First-principles data

PBEsol predicts that Ni at the Σ9 (114)[1-10] symmetric tilt grain boundary in bcc Mo (one solute atom per 0.84 nm²) (remark: only its sign in r2SCAN was checked against measurements) has a free-surface minus interface segregation energy per solute atom (Rice-Wang, negative = embrittling), with the most stable site on either fracture surface of -0.03 eV.

r2SCAN gives O at the Σ5 (310)[001] symmetric tilt grain boundary in fcc Ir (one solute atom per 0.94 nm²) (remark: only its sign was checked against measurements) a free-surface minus interface segregation energy per solute atom (Rice-Wang, negative = embrittling), with the most stable site on either fracture surface of -2.90 eV and a change in the Griffith work of interfacial separation due to the solute (most stable site on either fracture surface) of -0.50 J m-2.

PBEsol predicts that C at the Σ7 (21-30)[0001] symmetric tilt grain boundary in hcp Ru (one solute atom per 0.61 nm²) (remark: only its sign in r2SCAN was checked against measurements; the host has moments that may be an artifact) has a Rice-Wang change in cleavage work per impurity atom (negative when embrittling), impurity left in place on cleavage of -0.02 eV.

RPBE gives In at the fcc Cu Σ17(410)[001] symmetric tilt grain boundary (one solute per 0.79 nm² of boundary area) (remark: only its sign in r2SCAN was checked against measurements) a Rice-Wang change in cleavage work per impurity atom (negative when embrittling), impurity left in place on cleavage of -0.04 eV.

PBEsol predicts that Cl segregant at the coincidence interface between Cu(111) and β-Si₃N₄(0001) (A = 0.50 nm² per solute, coincidence lattice of 9:1 surface meshes, azimuthal rotation 0°, Si₃N₄ strained by -0.3% and -0.3%) (remark: the same calculation in r2SCAN missed its lab check; an idealized interface, with no sites tried inside the Si3N4; the conductor would break within itself first; the fracture surfaces are metastable) has a change in Griffith work of interfacial separation per solute atom (Rice-Wang, negative if embrittling), solute on the copper fracture surface of -2.83 eV.

r2SCAN predicts that H segregated at the Σ9 (114)[11̄0] symmetric tilt grain boundary in fcc Rh (one solute per 1.23 nm² of boundary area) (remark: only its sign was checked against measurements; the host has moments that may be an artifact; the fracture surfaces are metastable) has a free-surface minus interface segregation energy per solute atom (Rice-Wang, negative = embrittling), with the most stable site on either fracture surface of -0.73 eV and a change in the Griffith work of interfacial separation due to the solute (most stable site on either fracture surface) of -0.10 J m-2.

r2SCAN predicts that Cu in place of Ru at the Σ = 9 (221) symmetric tilt grain boundary (tilt axis [11̄0]) in CsCl-type RuAl (one solute per 0.80 nm² of boundary area) (remark: not checked against measurements) has a free-surface minus interface segregation energy per solute atom (Rice-Wang, negative = embrittling), with the most stable site on either fracture surface of -0.96 eV, a change in the Griffith work of interfacial separation due to the solute (most stable site on either fracture surface) of -0.19 J m-2 and a ΔE_seg,surf vs substitutional site in bulk RuAl, most stable site on either fracture surface, negative if bound of -1.15 eV.